DFT results

| crystal | space group | system | functional | remark | result |
|---|---|---|---|---|---|
| Mg<sub>5</sub>Zn<sub>4</sub> | I4/mmm | (100) surface, 13.1 Å thick layer | r2SCAN | - | work function 3.65 eV |
| La<sub>5</sub>In<sub>3</sub> | I4/mcm | - | r2SCAN | - | length of lattice vector a 12.95 Å; lattice parameter c 6.322 Å; crystallographic density D<sub>x</sub> 6.512 g/cm^3; average nearest-neighbor distance 3.302 Å; shortest interatomic distance 3.161 Å |
| Co<sub>4</sub>Zn | I4/m | - | r2SCAN | - | volume per atom 11.3 Å^3/atom |
| NbW<sub>4</sub>S<sub>10</sub> | Cm | - | r2SCAN+D3(BJ) | - | length of lattice vector a 12.30 Å; lattice parameter b 3.209 Å; lattice parameter c 14.33 Å |
| Sc6Al2N | Fm-3m | Pb substituting for Al, 1 in 8 | r2SCAN | - | density of states within about 0.4 eV of the Fermi energy 0.849 states/eV per atom |
| TaRuCu2 | I4/mmm | Ni substituting for Ru, 1 in 9 | r2SCAN | - | length of lattice vector a 3.642 Å; lattice parameter c 8.117 Å; avg. dopant–NN distance (12 neighbors) 2.661 Å; per-atom volume change ΔV/V<sub>0</sub> -0.491 % |
| ordered In<sub>0.625</sub>Ga<sub>0.375</sub>P<sub>0.75</sub>Sb<sub>0.25</sub> | Fmm2 | Mg substituting for In (MgIn) (next to 4 P), sublattice concentration 1/10 | SCAN+rVV10 | doubtful: it includes the strain energy of another functional's geometry | substitution energy E<sub>sub</sub> -0.23 eV |
| Ba<sub>2</sub>ZnNAs | P2<sub>1</sub>/m | (010) surface, 4.1 Å thick layer | HSE06 | - | theoretical smallest direct gap 1.341 eV |
| TaWMoP3 | Pmm2 | neutral W-on-Ta antisite (site 1 of 2), 48-atom cell, from the pure elements | SevenNet-l3i5 (machine-learned potential) | - | ΔE<sub>f</sub> 1.09 eV |
| Ti<sub>4</sub>MoC<sub>4</sub> | I4/m | - | r2SCAN | - | density of states within about 0.4 eV of the Fermi energy 0.428 states/eV per atom |
| orthorhombic Ti<sub>3</sub>Sn | - | (110) surface, 15.0 Å thick layer | r2SCAN+D3(BJ)+SOC | doubtful: it includes the strain energy of another functional's geometry | surface energy per unit area 2.02 J/m^2 |
| RbHS | R3m | (11-20) surface, 15.5 Å thick layer | PBEsol | doubtful: this method may have relaxed the cell to another structure than the given one | E<sub>vac</sub> − E<sub>CBM</sub> 1.55 eV |
| TiPt<sub>2</sub>Se<sub>3</sub>Te<sub>3</sub> | P3m1 | Sb substituting for Te (SbTe) (site 1 of 3), sublattice concentration 1/12 | BEEF-vdW | - | density of states within about 0.4 eV of the Fermi energy 0.470 states/eV per atom; DOS spin polarization near E<sub>F</sub> 28.99 %; M<sub>tot</sub> per cell 1.415 μB; highest spin magnetic moment among all atomic sites 0.369 μB |
| Sr5Mg | P-62m | (10-10) surface, 12.1 Å film | r2SCAN | - | theoretical VBM–CBM gap 0.00 eV |
| Sc<sub>2</sub>CoAl<sub>3</sub> | P6<sub>3</sub>/mmc | (10-10) surface, 4.5 Å thick layer | EV93 | - | work function 3.22 eV |
| Hf5ZrC3N3 | P3m1 | neutral H interstitial, 36-atom cell | PBEsol | - | density of states within about 0.4 eV of the Fermi energy 0.214 states/eV per atom |
| ordered Mg<sub>0.5</sub>Hg<sub>0.5</sub>SnP<sub>2</sub> | I-4 | In substituting for Sn (InSn) (site 2 of 2), sublattice concentration 1/8 | HSE06 | - | theoretical widest band gap in the vicinity of the Fermi level 1.269 eV; theoretical HOMO-LUMO energy gap ΔE<sub>HL</sub> 0.000 eV |
| NbTi<sub>5</sub>Si<sub>6</sub> | Immm | neutral missing Ti atom (VTi) (site 2 of 3), 24-site supercell, all Δμ = 0 relative to the elemental phases | PBEsol | - | ΔE<sub>f</sub> 1.99 eV |
| La<sub>6</sub>IrSn<sub>2</sub> | P-62m | (10-10) surface, 14.7 Å thick layer | vdW-DF-cx | doubtful: it includes the strain energy of another functional's geometry | surface energy per unit area 1.11 J/m^2 |
| ScTaAl<sub>4</sub> | F-43m | neutral missing Ta atom (VTa), calculated in a cell of 24 atoms | PBEsol | doubtful | density of states within about 0.4 eV of the Fermi energy 0.298 states/eV per atom |
| Ca<sub>2</sub>Rh | I4/mcm | neutral missing Ca atom (VCa), 24-atom supercell, Ca-rich conditions | PBEsol | - | ΔE<sub>f</sub> 2.09 eV |
| Mo₃RbSe₃ (0001) surface | P6₃/m, No. 176 | slab thickness = 11.2 Å | PBEsol | - | work function 4.32 eV |
| As<sub>2</sub>PS<sub>6</sub> | P-31m | - | r2SCAN+D3(BJ) | - | B<sub>0</sub> 34 GPa |
| ordered SrZnGe<sub>0.5</sub>Sn<sub>0.5</sub> | P-6m2 | (11-20) surface, 6.7 Å thick layer | PBEsol | - | surface energy per unit area 0.96 J/m^2 |